DFT results

Task: estimate the HSE06@PBE result for Sr2ZnP2 (space group I4/mmm).
Answer: theoretical E_g (direct) 1.658 eV

Q: What does DFT-PBEsol give for MoSi2-type Ti2Pd ((001) in-plane biaxial strain of +1.5%)?
A: The out-of-plane strain normal to (001) is -1.780 %.

Q: What does PET-OMat-S (machine-learned potential) give for InGa3P4 (space group P-4m2)?
A: The direction-averaged lattice contribution to the thermal conductivity at 300 K is 41.98 W m-1 K-1, the lattice thermal conductivity κ_⊥ (normal to c) at 300 K is 46.58 W m-1 K-1, the c-axis phonon thermal conductivity κ_ph at T = 300 K is 32.80 W m-1 K-1 and the orientation-averaged phonon thermal conductivity at 300 K for isotopically pure material is 43.67 W m-1 K-1.

Task: estimate the DFT-PBEsol result for GaAlSb2 (space group P-4m2) ((001) in-plane biaxial strain of +2.4%).
Answer: V/N 29.5 Å3/atom